Calculated properties

Within RPBE ΔSCF on r2SCAN+rVV10 geometries, a surface Co atom (bonded to 7 Si, and to Ti of the adsorbate; 0.6 Å below the adsorbate-free surface's top heavy atom) beside reacted TiI4 (split into I3Ti (on Co and Si) and I (on Co and Si)) on bare CoSi2(111) slab whose topmost trilayer is Si–Co–Si (surface concentration Γ = 0.91 nm⁻²) (remark: its lab check passed, but had no case like this; its calibration, in a metal, may not carry over; other products may be lower) is found to have a Co 2p3/2 BE (vs. EF, one-point calibration to experiment) of 778.48 eV. A surface Co atom (bonded to 9 Co, and to O of the adsorbate; 0.1 Å above the adsorbate-free surface's top heavy atom; one of 2 alike) beside intact adsorbed butanal on bare Co(0001) (coverage 1.19 per nm²) was studied in PBEsol ΔSCF on r2SCAN+rVV10 geometries (remark: its lab check passed, but had no case like this; its calibration, in a metal, may not carry over; about the mean of a spin-split line), where its Co 2p3/2 BE (vs. EF, one-point calibration to experiment) equals 778.20 eV. A Co atom (in C11H10Co2O5; bonded to 4 C and Co, and to Ir of the surface) of the adsorbed product of the step CCTBA → CO* + C11H10Co2O5* (CCTBA dissociates at its Co-C bond) on bare Ir(111) slab (surface concentration Γ = 0.98 nm⁻²) was studied in PBEsol ΔSCF on r2SCAN+rVV10 geometries (remark: its lab check passed, but had no case like this; its calibration, in a metal, may not carry over; the product may have lower forms; less sure for a transition metal in a compound), where its Co 2p3/2 BE (vs. EF, one-point calibration to experiment) equals 778.68 eV. A Co atom (bonded to 5 C and Co) of intact adsorbed dicobalt hexacarbonyl tert-butylacetylene on pristine (0001) facet of α-phase Al2O3 (surface concentration Γ = 0.73 nm⁻²) was studied in HSE06 ΔSCF on r2SCAN+rVV10 geometries (remark: its lab check passed, but had no case like this; its calibration, in a metal, may not carry over; a bond of the surface opens; less sure for a transition metal in a compound), where its EB(Co 2p3/2) (adsorbate-free surface E_vac = 0, calibrated to one experimental line) equals 786.66 eV.